Ti3NbRu4 (P4/mmm), (110) surface, 6.5 Å film
functional: PET-MAD-S 1.6 (machine-learned potential)
surface energy: 2.7 J m⁻²

Cd1 S3 Te2 Zn4 (Imm2, no. 44), (100)-oriented surface, 8.1-Å-thick slab
functional: PBEsol
surface energy: 0.3 J m⁻²

Mg2LaZn2Sn2 (R-3m), (11-20) surface, 7.0 Å film
functional: r2SCAN+SOC
remark: doubtful: it includes the strain energy of another functional's geometry
surface energy: 0.7 J m⁻²

Bi1 Ca2 Na3 O6 (Fddd, no. 70), (001)-oriented surface, 5.0-Å-thick slab
functional: r²SCAN
surface energy: 1.1 J m⁻²

Ge11C (C2), (100) surface, 12.2 Å film
functional: PBEsol
surface energy: 0.7 J m⁻²

GaAl2C (P63/mmc), (10-10) surface, 10.6 Å film
functional: PBEsol
surface energy: 1.5 J m⁻²

Ag7 Cu3 (P4mm, no. 99), (110)-oriented surface, 6.0-Å-thick slab
functional: r²SCAN
surface energy: 1.1 J m⁻²

Ag1 Cu9 (Pmmm, no. 47), (110)-oriented surface, 4.2-Å-thick slab
functional: MACE-MPA-0 (machine-learned potential)
surface energy: 1.1 J m⁻²

Ca1 Ga2 Ge1 Pd1 (I4mm, no. 107), (100)-oriented surface, 8.2-Å-thick slab
functional: vdW-DF3-opt1
surface energy: 1.0 J m⁻²

Co1 Hf1 Ru1 Sc1 (F-43m, no. 216), (110)-oriented surface, 8.9-Å-thick slab
functional: r²SCAN
surface energy: 2.3 J m⁻²

Ir4 Mg1 (I4/m, no. 87), (110)-oriented surface, 8.6-Å-thick slab
functional: HSEsol
remark: doubtful: it includes the strain energy of another functional's geometry
surface energy: 3.6 J m⁻²

Ag1 Sc1 Te2 (R3m, no. 160), (11-20)-oriented surface, 4.2-Å-thick slab
functional: HISS+SOC
remark: doubtful: it includes the strain energy of another functional's geometry
surface energy: 0.3 J m⁻²

Zr2Ti2CrN5 (I4mm), (110) surface, 8.7 Å film
functional: AM05
remark: not the ground state; doubtful: it includes the strain energy of another functional's geometry
surface energy: 1.3 J m⁻²

In1 Mg1 Sr3 (Cmcm, no. 63), (010)-oriented surface, 11.0-Å-thick slab
functional: r2SCAN+SOC
surface energy: 0.3 J m⁻²

Ag1 Au1 Sr1 (Pnma, no. 62), (110)-oriented surface, 6.0-Å-thick slab
functional: r²SCAN
surface energy: 0.8 J m⁻²

C2 Ta2 V1 (R-3m, no. 166), (11-20)-oriented surface, 6.1-Å-thick slab
functional: HSE06
remark: doubtful: it includes the strain energy of another functional's geometry
surface energy: 3.7 J m⁻²

Heusler HfNi2Al, (110)-oriented surface, 6.4-Å-thick slab
functional: PBEsol
surface energy: 2.0 J m⁻²

Y5Ir2 (C2/c), (001) surface, 10.6 Å film
functional: HSE06
remark: doubtful: it includes the strain energy of another functional's geometry
surface energy: 1.2 J m⁻²

Cu1 Ni1 P2 Sr1 (I-4m2, no. 119), (100)-oriented surface, 12.0-Å-thick slab
functional: rMS-RPBEl
remark: doubtful: it includes the strain energy of another functional's geometry
surface energy: 0.9 J m⁻²

CaZn2GaSi (I-4m2), (100) surface, 8.0 Å film
functional: LDA
remark: doubtful: it includes the strain energy of another functional's geometry
surface energy: 1.0 J m⁻²

Ca1 Ge1 Mg1 (Pnma, no. 62), (001)-oriented surface, 16.6-Å-thick slab
functional: PET-OMat-S+D3(BJ) (machine-learned potential)
surface energy: 1.1 J m⁻²

As1 Cu1 Zr4 (P4/mcc, no. 124), (101)-oriented surface, 6.2-Å-thick slab
functional: r²SCAN
surface energy: 1.7 J m⁻²

In1 N2 Sc1 (Pmc21, no. 26), (010)-oriented surface, 12.2-Å-thick slab
functional: PET-OMAD-S (machine-learned potential)
surface energy: 1.4 J m⁻²

Al2 Cu1 Sc3 (P4/mmm, no. 123), (101)-oriented surface, 6.1-Å-thick slab
functional: vdW-DF3-opt2
remark: doubtful: it includes the strain energy of another functional's geometry
surface energy: 1.6 J m⁻²